When the mean spectrum of 8 random O atoms in underdense amorphous InGaZnO4 of density 5.24 g/cm³ (quenched structure 1, no defects, broadening of 1 eV, energy axis shifted so the ZnO peak matches experiment) is calculated with r2SCAN with a full core hole (remark: such values missed their lab check; a learned potential made the glass), the onset of the O K-edge absorption (where the cross-section reaches 0.25 Mb) is 531.82 eV, the centroid of the O K-edge absorption (over 528 to 548 eV) is 538.57 eV and the peak energy of the O K-edge absorption (the only peak) is 534.3 eV.

We ran r2SCAN with a full core hole on an O atom (neighbours Ga at 1.88 Å (which has 4 O), Ga at 1.94 Å (4 O), In at 2.16 Å (5 O), Zn at 2.29 Å (4 O); 2.33 Å from the defect) at an O vacancy (charge +2; the missing O was bonded to 2 Ga and 1 Zn; nearest metals Zn at 2.2 Å, Ga at 2.3 Å, Ga at 2.3 Å, Ga at 3.0 Å and Ga at 3.2 Å) in amorphous In-Ga-Zn oxide (In:Ga:Zn = 1:2:1) (1 eV broadening, energy scale calibrated to ZnO's measured peak) (remark: such values missed their lab check; a learned potential made the glass) and found that its onset of the O K-edge absorption (where the cross-section reaches 0.25 Mb) is 532.73 eV, its centroid of the O K-edge absorption (over 528 to 548 eV) is 538.29 eV, its peak energy of the O K-edge absorption (1st of 2 peaks) is 535.0 eV and its peak energy of the O K-edge absorption (2nd of 2 peaks) is 537.4 eV.

We ran LAK with a full core hole on r2SCAN geometries on the mean spectrum of 8 random O atoms in amorphous multicomponent oxide with In, Ga and Zn cations in a mole ratio of 3:1:2 (quenched structure 4, no defects, broadening of 1 eV, energy axis shifted so the ZnO peak matches experiment) (remark: such values missed their lab check; a learned potential made the glass) and found that its onset of the O K-edge absorption (where the cross-section reaches 0.25 Mb) is 531.42 eV, its centroid of the O K-edge absorption (over 528 to 548 eV) is 538.44 eV, its peak energy of the O K-edge absorption (1st of 2 peaks) is 534.5 eV and its peak energy of the O K-edge absorption (2nd of 2 peaks) is 537.3 eV.

When an O atom (neighbours Zn at 1.93 Å (which has 4 O), Zn at 1.98 Å (4 O), Zn at 2.05 Å (5 O), In at 2.09 Å (6 O)) in amorphous In-Zn mixed oxide with a molar In-to-Zn ratio of 1:3 (quenched structure 1, no defects, broadening of 1 eV, energy axis shifted so the ZnO peak matches experiment) is calculated with LAK with a full core hole on r2SCAN geometries (remark: such values missed their lab check; a learned potential made the glass), the onset of the O K-edge absorption (where the cross-section reaches 0.25 Mb) is 531.83 eV, the centroid of the O K-edge absorption (over 528 to 548 eV) is 538.70 eV, the peak energy of the O K-edge absorption (1st of 3 peaks) is 533.9 eV, the peak energy of the O K-edge absorption (2nd of 3 peaks) is 537.0 eV and the peak energy of the O K-edge absorption (3rd of 3 peaks) is 545.5 eV.

We ran r2SCAN with half a core hole on an O atom (neighbours Ga at 1.94 Å (which has 5 O), Zn at 2.00 Å (5 O), In at 2.10 Å (5 O)) in amorphous In-Ga-Zn oxide (In:Ga:Zn = 2:1:1) (defect-free, quenched sample 1, 1 eV broadening, energy scale calibrated to ZnO's measured peak) (remark: such values missed their lab check; a learned potential made the glass) and found that its onset of the O K-edge absorption (where the cross-section reaches 0.25 Mb) is 531.76 eV, its centroid of the O K-edge absorption (over 528 to 548 eV) is 538.53 eV, its peak energy of the O K-edge absorption (1st of 3 peaks) is 535.2 eV, its peak energy of the O K-edge absorption (2nd of 3 peaks) is 537.8 eV and its peak energy of the O K-edge absorption (3rd of 3 peaks) is 540.5 eV.

When an O atom (neighbours Ga at 1.89 Å (which has 3 O), Zn at 1.98 Å (4 O), Zn at 2.07 Å (4 O), In at 2.27 Å (6 O); 2.43 Å from the defect) at an O vacancy (charge 0; the missing O was bonded to 2 Ga and 1 Zn; nearest metals Ga at 1.4 Å, Ga at 1.4 Å, Zn at 2.1 Å, In at 3.1 Å and Zn at 3.2 Å) in amorphous multicomponent oxide with In, Ga and Zn cations in a mole ratio of 1:1:2 (smeared by 1 eV, energy axis anchored to the peak position measured for ZnO) is calculated with r2SCAN with half a core hole (remark: such values missed their lab check; a learned potential made the glass), the onset of the O K-edge absorption (where the cross-section reaches 0.25 Mb) is 531.94 eV, the centroid of the O K-edge absorption (over 528 to 548 eV) is 538.76 eV, the peak energy of the O K-edge absorption (1st of 3 peaks) is 534.0 eV, the peak energy of the O K-edge absorption (2nd of 3 peaks) is 536.1 eV and the peak energy of the O K-edge absorption (3rd of 3 peaks) is 544.4 eV.

We ran LAK with a full core hole on r2SCAN geometries on an O atom (neighbours Zn at 2.00 Å (which has 3 O), In at 2.09 Å (5 O), Zn at 2.17 Å (5 O), Zn at 2.19 Å (4 O); 2.9 Å from the defect) at an O vacancy (charge 0; the missing O was bonded to 2 In and 2 Zn; nearest metals In at 1.6 Å, Zn at 1.8 Å, Zn at 2.1 Å, In at 2.3 Å and Ga at 3.7 Å) in amorphous multicomponent oxide with In, Ga and Zn cations in a mole ratio of 5:1:6 (smeared by 1 eV, energy axis anchored to the peak position measured for ZnO) (remark: such values missed their lab check; a learned potential made the glass) and found that its onset of the O K-edge absorption (where the cross-section reaches 0.25 Mb) is 530.82 eV, its centroid of the O K-edge absorption (over 528 to 548 eV) is 538.23 eV, its peak energy of the O K-edge absorption (1st of 5 peaks) is 532.2 eV, its peak energy of the O K-edge absorption (2nd of 5 peaks) is 536.2 eV, its peak energy of the O K-edge absorption (3rd of 5 peaks) is 538.9 eV and its peak energy of the O K-edge absorption (4th of 5 peaks) is 543.6 eV.